Compound & Symmetry & Theory & Result \\
\hline
Au$_2$YLa$_3$ & Pmc2$_1$ & DFT-r2SCAN & average Bader charge of La 1.11 e; average Bader charge of Y 1.39 e; average Bader charge of Au -2.36 e \\
Ti$_3$TeSe$_6$ & P$\bar{3}$m1 & r2SCAN+rVV10 & average Bader charge of Ti 1.69 e; average Bader charge of Te 0.00 e; average Bader charge of Se -0.85 e \\
ZrPd5Ga2 & I4/mmm & DFT-r2SCAN & average Bader charge of Zr 1.81 e; average Bader charge of Pd -0.58 e; average Bader charge of Ga 0.55 e \\
ReHgTl$_2$Cl$_8$ & P$\bar{1}$ & r2SCAN+rVV10 & average Bader charge of Tl 0.78 e; average Bader charge of Hg 0.88 e; average Bader charge of Re 1.82 e; average Bader charge of Cl -0.53 e \\
Ru$_2$CaGeSi & I4mm & DFT-r2SCAN & average Bader charge of Ca 1.44 e; average Bader charge of Ru -0.84 e; average Bader charge of Ge -0.22 e; average Bader charge of Si 0.45 e \\
Ba2AlGe3 & Fmmm & DFT-r2SCAN & average Bader charge of Ba 1.19 e; average Bader charge of Al 1.06 e; average Bader charge of Ge -1.15 e \\
Hf2TiNi3PdAs4 & Pm & DFT-r2SCAN & average Bader charge of Hf 1.68 e; average Bader charge of Ti 1.47 e; average Bader charge of Ni -0.18 e; average Bader charge of Pd -0.60 e; average Bader charge of As -0.92 e \\
Sn$_2$Au$_6$Sr$_3$Si & P$\bar{3}$m1 & DFT-r2SCAN & average Bader charge of Sr 1.47 e; average Bader charge of Au -0.89 e; average Bader charge of Sn -0.05 e; average Bader charge of Si 1.06 e \\